Simulation summary

Al-substituted rutile TiO2 (16-f.u. supercell, 2 Al_Ti, 1 oxygen vacancy), lowest arrangement found, (110) film at 0% biaxial strain, space group Fmm2, the ideal rutile cell's axes a ≤ b, single domain at 0 K and fixed strain | DFT (LDA) (remark: the same calculation in r2SCAN+rVV10 missed its lab check; functionals disagree on whether it's polar; for one orientation of the dopants; the cell is polar, so this may be a frozen ferroelectric's response; r2SCAN+rVV10 missed a lab check of how strain shifts anatase's soft mode; undoped rutile TiO2 comes out much too soft) | polarization induced by 1 MV/cm (normal to the film, in the softer sense): 8.02 μC/cm² | energy density stored at 1 MV/cm (normal to the film, in the softer sense): 3.75 J/cm³
perovskite polymorph of SrTiO3, film orientation: (001), biaxial strain: -3%, space group: I4cm, axes: pseudocubic with a ≤ b, single domain, fixed strain, 0 K | r2SCAN+rVV10 with PBEsol's Born charges and ε∞ (remark: this method missed its lab check; the cell is polar, so this may be a frozen ferroelectric's response; r2SCAN+rVV10 missed a lab check of how strain shifts anatase's soft mode; omits the quantum motion that keeps real SrTiO3 non-polar) | polarization induced by 1 MV/cm (normal to the film, in the softer sense): 3.46 μC/cm² | energy density stored at 1 MV/cm (normal to the film, in the softer sense): 1.77 J/cm³
Al-substituted rutile TiO2 (8-f.u. supercell, 2 Al_Ti, 1 oxygen vacancy), fully strained single-domain (110) epilayer on MoO2, lowest-energy configuration sampled, SG P1, axes as in ideal rutile, a ≤ b, at 0 K and constant strain | r2SCAN+rVV10 with PBEsol's Born charges and ε∞ (remark: this method missed its lab check; the cell is polar, so this may be a frozen ferroelectric's response; r2SCAN+rVV10 missed a lab check of how strain shifts anatase's soft mode; undoped rutile TiO2 comes out much too soft) | polarization induced by 1 MV/cm (normal to the film, in the softer sense): 7.05 μC/cm² | energy density stored at 1 MV/cm (normal to the film, in the softer sense): 3.72 J/cm³
SrTiO3 (perovskite, 8 f.u. cell, 4 Ca in place of Sr), one quasi-random cell, (001) film clamped to the lattice of LaNiO3, space group Pm, pseudocubic axes a ≤ b, single domain at 0 K and fixed strain | DFT (LDA) (remark: the same calculation in r2SCAN+rVV10 missed its lab check; the perovskite cell's tilts and polarity may come from its cation order; for one orientation of the dopants; the cell is polar, so this may be a frozen ferroelectric's response; r2SCAN+rVV10 missed a lab check of how strain shifts anatase's soft mode; omits the quantum motion that keeps real SrTiO3 non-polar) | polarization induced by 1 MV/cm (normal to the film, in the softer sense): 6.03 μC/cm² | energy density stored at 1 MV/cm (normal to the film, in the softer sense): 3.31 J/cm³
Ga-substituted rutile TiO2 (8-f.u. supercell, 2 Ga_Ti, 1 oxygen vacancy), fully strained single-domain (110) epilayer on SnO2, lowest-energy configuration sampled, SG P1, axes as in ideal rutile, a ≤ b, at 0 K and constant strain | DFT-PBEsol (remark: the same calculation in r2SCAN+rVV10 missed its lab check; for one orientation of the dopants; the cell is polar, so this may be a frozen ferroelectric's response; r2SCAN+rVV10 missed a lab check of how strain shifts anatase's soft mode; undoped rutile TiO2 comes out much too soft) | polarization induced by 1 MV/cm (normal to the film, in the softer sense): 2.99 μC/cm² | energy density stored at 1 MV/cm (normal to the film, in the softer sense): 1.48 J/cm³
SrTiO3 (perovskite, 4 f.u. cell, 3 Ba in place of Sr), lowest arrangement found, (111) film at -2% biaxial strain, space group Pm, pseudocubic axes a ≤ b ≤ c, single domain at 0 K and fixed strain | r2SCAN+rVV10 with PBEsol's Born charges and ε∞ (remark: this method missed its lab check; functionals disagree on how polar it is; for one orientation of the dopants; seems to include a switch that may be irreversible; the cell is polar, so this may be a frozen ferroelectric's response; r2SCAN+rVV10 missed a lab check of how strain shifts anatase's soft mode; omits the quantum motion that keeps real SrTiO3 non-polar) | polarization induced by 1 MV/cm (normal to the film, in the softer sense): 59.63 μC/cm² | energy density stored at 1 MV/cm (normal to the film, in the softer sense): 2.50 J/cm³
Be-alloyed rock-salt MgO containing 1 Be in place of Mg per 16 formula units, single-domain (111) film, 0% epitaxial strain, R3m phase, pseudocubic setting a ≤ b ≤ c, T = 0 K, fixed strain | DFT-PBEsol (remark: not checked against measurements; r2SCAN+rVV10 missed a lab check of how strain shifts anatase's soft mode; r2SCAN+rVV10 misses the rise in permittivity seen in real (Be,Mg)O films) | polarization induced by 1 MV/cm (normal to the film, in the softer sense): 0.83 μC/cm² | energy density stored at 1 MV/cm (normal to the film, in the softer sense): 0.41 J/cm³
perovskite polymorph of NaTaO3, (001) film at +3% biaxial strain, space group Cc, pseudocubic axes a ≤ b, single domain at 0 K and fixed strain | r2SCAN+rVV10 with PBEsol's Born charges and ε∞ (remark: this method missed its lab check; the field probably drives it into or near another form; the cell is polar, so this may be a frozen ferroelectric's response; r2SCAN+rVV10 missed a lab check of how strain shifts anatase's soft mode; the soft mode is very sensitive to the pseudopotentials) | polarization induced by 1 MV/cm (normal to the film, in the softer sense): 7.07 μC/cm² | energy density stored at 1 MV/cm (normal to the film, in the softer sense): 3.46 J/cm³
SrTiO3 (perovskite, 4 f.u. cell, 1 Zr in place of Ti), monodomain (001) film commensurately strained to SrMoO3, P1 phase, a ≤ b in pseudocubic notation, fixed-strain conditions at 0 K | r2SCAN+rVV10 with PBEsol's Born charges and ε∞ (remark: this method missed its lab check; for one orientation of the dopants; the cell is polar, so this may be a frozen ferroelectric's response; r2SCAN+rVV10 missed a lab check of how strain shifts anatase's soft mode; omits the quantum motion that keeps real SrTiO3 non-polar) | polarization induced by 1 MV/cm (normal to the film, in the softer sense): 5.06 μC/cm² | energy density stored at 1 MV/cm (normal to the film, in the softer sense): 2.72 J/cm³
rutile TiO2 with 1 Al for Ti and 1 interstitial H in 8 formula units, lowest arrangement found, (110) film clamped to the lattice of IrO2, space group P1, the ideal rutile cell's axes a ≤ b, single domain at 0 K and fixed strain | DFT (LDA) (remark: the same calculation in r2SCAN+rVV10 missed its lab check; the cell is polar, so this may be a frozen ferroelectric's response; r2SCAN+rVV10 missed a lab check of how strain shifts anatase's soft mode; undoped rutile TiO2 comes out much too soft) | polarization induced by 1 MV/cm (normal to the film, in the softer sense): 7.05 μC/cm² | energy density stored at 1 MV/cm (normal to the film, in the softer sense): 3.62 J/cm³
SrTiO3 (perovskite, 4 f.u. cell, 1 Hf in place of Ti), monodomain P1 phase in a (001) film, misfit strain um = +1%, pseudocubic axes a ≤ b, constant-strain conditions, T = 0 K | DFT-PBEsol (remark: the same calculation in r2SCAN+rVV10 missed its lab check; for one orientation of the dopants; seems to include a switch that may be irreversible; the cell is polar, so this may be a frozen ferroelectric's response; r2SCAN+rVV10 missed a lab check of how strain shifts anatase's soft mode; omits the quantum motion that keeps real SrTiO3 non-polar) | polarization induced by 1 MV/cm (normal to the film, in the softer sense): 27.55 μC/cm² | energy density stored at 1 MV/cm (normal to the film, in the softer sense): 10.81 J/cm³
Al-substituted rutile TiO2 (16-f.u. supercell, 2 Al_Ti, 1 oxygen vacancy), lowest arrangement found, (101) film strained 50% of the way to the lattice of RuO2, space group P1, the ideal rutile cell's axes, single domain at 0 K and fixed strain | DFT (LDA) (remark: the same calculation in r2SCAN+rVV10 missed its lab check; the rutile cell can't hold a distortion that may lower it; for one orientation of the dopants; the cell is polar, so this may be a frozen ferroelectric's response; r2SCAN+rVV10 missed a lab check of how strain shifts anatase's soft mode; undoped rutile TiO2 comes out much too soft) | polarization induced by 1 MV/cm (normal to the film, in the softer sense): 15.02 μC/cm² | energy density stored at 1 MV/cm (normal to the film, in the softer sense): 6.23 J/cm³